r2SCAN+rVV10 predicts that Bi3PbTe6 (R-3m) has a volume of 34.4 Å³ per atom.
PET-MAD corrected by r2SCAN+U, by classical dynamics gives tetragonal perovskite O3SnTi (P4mm) (element: O, temperature: 1200, vacancies: 2) (remark: from simulated cells that differ widely) a log10 of O's tracer diffusion coefficient (or its upper limit) at 1200 K with 2% of its sites empty, in dynamics under a potential corrected by DFT of -7.60 cm²/s, a log ionic conductivity of O (or its upper limit) at 1200 K with 2% of its sites empty of -1.78 log₁₀ of S/cm and an activation energy of O's diffusion with 2% of its sites empty, in dynamics under a potential corrected by DFT of 1.11 eV.
GGA-PBEsol predicts that the (11-20) surface of Zr5CSb3 (P63/mcm) has a work function of 4.17 eV.
r2SCAN+rVV10 gives ClF2Pr (Pnma) a shear modulus of 33 GPa and a Young's modulus of 84 GPa.
HSE06 hybrid DFT predicts that Hf2KN3 (P-3m1) has a calculated band gap of 2.75 eV.
r2SCAN meta-GGA predicts that FeGa(201) surface (P4/mmm) has a surface energy of 1.40 J/m².
r2SCAN+rVV10 gives AgMo6Te6 (C2/m) an energy of formation of -0.24 eV per atom.
r2SCAN meta-GGA predicts that HLiNb2O4 (R-3m) has an energy of formation of -2.33 eV per atom.
HSE06+D3 gives BaCd2Te4Zn (I-4) a calculated band gap of 0.19 eV.
r2SCANh predicts that CdP2Se3 (P3) has a net moment of 0.00 μB per atom.
r2SCAN meta-GGA gives IrLaO3 (Pnma) a volume of 12.7 Å³ per atom.
r2SCAN meta-GGA gives the (101) surface of YbNiSn (Pnma) (no spin) a work function of 3.05 eV.
r2SCANh predicts that Y11Ga20SbO48 (F222) has a calculated least direct gap of 3.88 eV and a density of 5.88 g/cm³.
r2SCAN meta-GGA gives CsNa2 (Fd-3m) a shear modulus of 2 GPa and a Young's modulus of 6 GPa.
r2SCAN+D4 gives Bi3SbTe6 (R-3m) a volume of 34.9 Å³ per atom.
r2SCAN meta-GGA predicts that the (041) surface of Tc2NiRu (Cmcm) (no spin) has a work function of 4.90 eV.